SevenNet-0 (machine-learned potential) predicts that ordered In0.5GaAl0.5O3 [R3] has a bulk modulus of 185 GPa. GGA-PBEsol predicts that As_P (next to 6 Os and 3 Zr) in ZrOsP [P31m] (1 in 9) has a substitution energy of 1.12 eV. r2SCAN+D3(BJ) predicts that Na8Ti3SnO12 [C2] (remark: doubtful) has a hole mass (harmonic mean over directions) of 1.520 m_e. GGA-PBEsol predicts that Cd2ZnTe3 [Imm2] has a calculated band gap of 0.76 eV. GGA-PBEsol predicts that the (11-20) ordered Hf0.5Zr0.5C surface [P-6m2] (5.0 Å film) has a mean distance to the nearest neighbour of 2.189 Å, a distance between the film's outermost nuclei of 3.261 Å and a shortest distance between two atoms of 2.143 Å. r²SCAN gives the (001) scheelite-type zirconium orthogermanate surface (10.5 Å film) a surface energy of 1.14 J/m². LDA predicts that Ge_Ga in CrGaO3 [R3c] (12.5% Ge) has a net spin moment of the cell of 25 μB and a largest spin moment on one atom of 3.193 μB. LDA predicts that a slab model of the (001) surface of AuGa (about 9 Å thick) has a calculated band gap of 0.00 eV. GGA-PBE gives Zr_Hf in Hf2Au [I4/mmm] (under -0.75% of biaxial strain in the (001) plane, 1 in 18) (remark: doubtful: it includes the strain energy of another functional's geometry) a substitution energy of 0.05 eV. r²SCAN gives LaCuGa3 [I4mm] a density of states within about 0.4 eV of the Fermi level of 0.297 states/eV per atom. GGA-PBEsol gives V_C^0 (next to 6 Ti) in ordered Hf0.5Ti1.5CN [Pmm2] (32-atom cell) a mean outward shift of the defect site's first shell of neighbours of 0.132 Å and a largest shift of a host atom of 0.146 Å. GGA-PBE predicts that Hf_Mo^0 (3-fold site) in Hf2Mo2C3 [R3m] (28-atom cell) has a mean outward shift of the defect site's first shell of neighbours of 0.062 Å and a largest shift of a host atom of 0.094 Å. SevenNet-l3i5 (machine-learned potential) gives AgCuAs2S2 [Pmn2_1] (remark: without LO-TO splitting) a top optical phonon of 353 cm⁻¹. LAK predicts that ordered Ba0.5Sr0.5PbO3 [Imm2] has an energy of formation of -1.99 eV per atom. r2SCAN+D3(BJ) gives Ru substituting for Ga (site 2 of 4) in In3Ga4AlP8 [Pm] (1 in 8) (remark: doubtful: the moment doesn't fit the electron count, so bands are partly filled on this k-mesh) a net spin moment of the cell of 0.778 μB and a largest spin moment on one atom of 0.318 μB. HSE predicts that Y2VPO8 [I-4m2] has a calculated band gap of 4.68 eV.